First-principles data

| Compound | Space group | Case | Functional | Remark | A_dip(¹⁸¹Ta) (A∥ = A_iso + 2A_dip) [MHz] |
|---|---|---|---|---|---|
| monoclinic HfO2 | #14 | Ta_i, charge +2, spin 1/2, about C1 symmetry, nucleus: Ta with 7 O at 2.07 to 2.39 Å and 2 Hf at 2.54 to 2.76 Å, part of the defect and with the most spin | DD-PBE0 on HSE06 geometries | transition-metal guests' couplings missed their lab check; the orbital term is left out, and may be large; the isotropic part lacks core polarization | 66.0 |
| diamond cubic Si | Fd-3m | interstitial Ta, charge 0, spin 1/2, about C3v symmetry, nucleus: Ta with 10 Si at 2.45 to 2.81 Å, part of the defect and with the most spin | r2SCAN on HSE06 geometries | transition-metal guests' couplings missed their lab check; sensitive to the k-mesh; rough, as it's sensitive to the k-mesh; the orbital term is left out, and may be large; the isotropic part lacks core polarization; in a test radical the isotropic part was over 25% off the all-electron value | 12.1 |
| β-Si3N4 | P63/m | interstitial Ta, charge +3, spin 1, about S6 symmetry, nucleus: Ta with 6 N at 2.34 Å, part of the defect and with the most spin | HSE | transition-metal guests' couplings missed their lab check; the orbital term is left out, and may be large; the isotropic part lacks core polarization; in a test radical the isotropic part was over 25% off the all-electron value | -0.05 |